Simulation summary

With r2SCAN+D3(BJ)-ATM, we obtain for the point defect V_{B}^{0} in RbZn2BO3Br2 [R32] (36-atom simulation cell) a net spin magnetisation per cell of 3 Bohr magnetons and a highest spin magnetic moment among all atomic sites of 0.888 Bohr magnetons.
Calculations on the point defect V_{Au}^{0} in LaAuBi [P63/mmc] (36-atom simulation cell) with r2SCAN+rVV10 (remark: doubtful) yield a net spin magnetisation per cell of 0.333 Bohr magnetons and a highest spin magnetic moment among all atomic sites of 0.032 Bohr magnetons.
With r2SCAN+rVV10, we obtain for the point defect V_{Cs}^{0} (next to 6 F) in Cs4HF3 [Pm-3m] (32-atom simulation cell) a net spin magnetisation per cell of 1 Bohr magnetons and a highest spin magnetic moment among all atomic sites of 0.230 Bohr magnetons.
Calculations on the point defect As_{Zn} (6-fold site) in tetragonal Zn2TiO4 (1 of 8 replaced) with r2SCAN+D3(BJ)-ATM yield a net spin magnetisation per cell of 1 Bohr magnetons and a highest spin magnetic moment among all atomic sites of 0.416 Bohr magnetons.
Calculations on B substituting for C in BaCN2 [R-3c] (1 in 12) with mBJ yield a net spin magnetisation per cell of 1 Bohr magnetons and a highest spin magnetic moment among all atomic sites of 0.427 Bohr magnetons.
With LDA, we obtain for the point defect P_{O} in Sr2Bi2O2S3 [C2/m] (1 of 6 replaced) a net spin magnetisation per cell of 1 Bohr magnetons and a highest spin magnetic moment among all atomic sites of 0.303 Bohr magnetons.
Calculations on the point defect As_{Te} (next to 4 Hg) in HgZnSTe [P-4m2] (1 of 8 replaced) with r²SCAN (remark: doubtful) yield a net spin magnetisation per cell of 0.365 Bohr magnetons and a highest spin magnetic moment among all atomic sites of 0.096 Bohr magnetons.
With LDA, we obtain for Si substituting for O in Li2O [Fm-3m] (1 in 16) a net spin magnetisation per cell of 2 Bohr magnetons and a highest spin magnetic moment among all atomic sites of 0.480 Bohr magnetons.
With r²SCAN, we obtain for Zr substituting for Ga in chalcopyrite CuGaTe2 [I-42d] (1 in 8) a net spin magnetisation per cell of 1 Bohr magnetons and a highest spin magnetic moment among all atomic sites of 0.571 Bohr magnetons.
With PBEsol+SOC, we obtain for the point defect Ni_{Zn} in ilmenite-type ZnTiO3 (1 of 8 replaced) a net spin magnetisation per cell of 1.997 Bohr magnetons, a highest spin magnetic moment among all atomic sites of 1.508 Bohr magnetons and a magnitude of the largest atomic orbital magnetic moment of 0.146 Bohr magnetons.
Calculations on the point defect W_{Sn} in Ag2ZnSnS4 [I-42m] (1 of 4 replaced) with r2SCAN+rVV10 (remark: doubtful: the moment doesn't fit the electron count, so bands are partly filled on this k-mesh) yield a net spin magnetisation per cell of 1.835 Bohr magnetons and a highest spin magnetic moment among all atomic sites of 1.011 Bohr magnetons.
Calculations on the point defect Al_{Ge} in Cu2FeGeSe4 [Fmm2] (1 of 4 replaced) with HSE yield a net spin magnetisation per cell of 0.016 Bohr magnetons and a highest spin magnetic moment among all atomic sites of 3.427 Bohr magnetons.
Calculations on the point defect P_{O} (site 2 of 4) in MgZrTa2O8 [P2] (1 of 16 replaced) with LDA yield a net spin magnetisation per cell of 0.982 Bohr magnetons and a highest spin magnetic moment among all atomic sites of 0.263 Bohr magnetons.
Calculations on the point defect Ga_{Te}^{0} in MgGaAlSe3Te [P1] (35-atom simulation cell) with r²SCAN yield a net spin magnetisation per cell of 0.999 Bohr magnetons and a highest spin magnetic moment among all atomic sites of 0.207 Bohr magnetons.
Calculations on the point defect Sb_{Se} in MgZn2SSe2 [I-4m2] (1 of 10 replaced) with LDA yield a net spin magnetisation per cell of 1 Bohr magnetons and a highest spin magnetic moment among all atomic sites of 0.248 Bohr magnetons.
Calculations on the point defect S_{N} (5-fold site) in Ca7Mg2N6 [C2/m] (1 of 12 replaced) with LDA (remark: doubtful) yield a net spin magnetisation per cell of 0.000 Bohr magnetons and a highest spin magnetic moment among all atomic sites of 0.000 Bohr magnetons.
With PBE0, we obtain for the point defect Ru_{Zn} in orthorhombic ZnSiN2 (25% Ru substitution) a net spin magnetisation per cell of 2 Bohr magnetons and a highest spin magnetic moment among all atomic sites of 1.287 Bohr magnetons.
Calculations on the point defect O_{i}^{0} in FePt2Ni5 [Cmmm] (32-atom simulation cell) with GGA-PBEsol (remark: doubtful) yield a net spin magnetisation per cell of 27.36 Bohr magnetons.
With EV93, we obtain for a neutral Ga vacancy (site 1 of 2) in InCu3Ga4O8 [Pmm2] (32-atom cell) (remark: doubtful) a net spin magnetisation per cell of 0.308 Bohr magnetons and a highest spin magnetic moment among all atomic sites of 0.088 Bohr magnetons.
With HSE06+D3(BJ), we obtain for the point defect Li_{i}^{0} in VSn4S5Se5 [P3m1] (45-atom simulation cell) (remark: doubtful: the cells may differ in a second way, such as a distortion that only some of them made, so their differences needn't come from the stated change) a net spin magnetisation per cell of 3.516 Bohr magnetons and a highest spin magnetic moment among all atomic sites of 1.830 Bohr magnetons.
Calculations on the point defect V_{Mn}^{0} in MnWO4 [Cmcm] (36-atom simulation cell) with r2SCAN+rVV10 (remark: not the ground state) yield a net spin magnetisation per cell of 23 Bohr magnetons and a highest spin magnetic moment among all atomic sites of 4.147 Bohr magnetons.
With LDA, we obtain for a neutral Te vacancy (site 2 of 2) in Pb8S3SeTe4 [R-3m] (32-atom cell) a net spin magnetisation per cell of 0.000 Bohr magnetons and a highest spin magnetic moment among all atomic sites of 0.000 Bohr magnetons.
With optB88-vdW, we obtain for Ni substituting for Fe in Fe2TiO5 [C2/c] (1 in 8) a net spin magnetisation per cell of 2 Bohr magnetons and a highest spin magnetic moment among all atomic sites of 3.711 Bohr magnetons.
With DD-RSH-CAM, we obtain for the point defect Cu_{Se}^{0} in KCuSe [P63/mmc] (24-atom simulation cell) (remark: doubtful) a net spin magnetisation per cell of 0.500 Bohr magnetons and a highest spin magnetic moment among all atomic sites of 0.041 Bohr magnetons.